First-principles data

CsGaS₂-mC16 by G0W0 with the Bethe-Salpeter equation (from r²SCAN) → calculated optical gap E_opt from G_0W_0 plus the Bethe-Salpeter equation 4.40 eV, lowest direct excitonic transition energy from G₀W₀ and the Bethe–Salpeter equation 4.46 eV, calculated electron–hole binding energy counted in the optical gap E_opt 0.81 eV
thallium perrhenate [Pnma] by r2SCAN meta-GGA → formation energy -1.64 eV atom⁻¹
cesium dichloroiodide [R3̄m] by HSE06+D3 → calculated smallest direct band-gap energy E_g,dir 3.73 eV, calculated density 4.03 g/cm³, energy relative to the most stable decomposition products -57 meV/atom; vs expt.: density 3.86 g/cm³
ThSnSe [I4/mmm] by phonons alone in PBEsol, at 300 K → electronic mean free path ℓ at T = 300 K 17.5 nm
Li2AgIn [F-43m] by r2SCAN meta-GGA → formation energy -0.31 eV atom⁻¹
osmium diphosphide [P2₁/m], temperature: 300 by Boltzmann equation in PET-MAD, on a structure that the potential relaxed and DFT didn't → Tr(κ_L)/3 at 300 K (BTE, ML interatomic potential) 57.15 W m-1 K-1, κ_L along the highest-κ_L direction (BTE, MLIP, 300 K) 73.90 W m-1 K-1, Boltzmann-transport lattice thermal conductivity κ_l along the poorest-conducting direction at 300 K from a machine-learned force field 39.2 W m-1 K-1, ratio of maximum to minimum directional lattice thermal conductivity at 300 K from the Boltzmann transport equation with a machine learning interatomic potential 1.89, mean phonon thermal conductivity κ_ph at 300 K for isotopically pure material (Boltzmann transport, machine-learned force field) 58.72 W m-1 K-1, mean ratio of phonon linewidth to phonon frequency at 300 K from the Boltzmann equation with MLIP force constants 0.3 %
Cu₂SeS [P4̄m2] by linear response in PBEsol → electron-phonon coupling strength 0.61
Mo₃Se₂S₄ [Amm2] by r²SCAN+rVV10 → formation energy -0.88 eV atom⁻¹